DFT results

polar orthorhombic (Pca21) ZrO2 with 6.25% Ce on the cation sites, the dopants filling adjacent cation planes in turn, normal to the b axis, Zr30Ce2O64 periodic cell, no epitaxial constraint, relaxed lattice | r²SCAN+rVV10 | Q_Bader(Ce), mean 2.41 e | Q_Bader(Zr), mean 2.69 e | Q_Bader(O), mean -1.34 e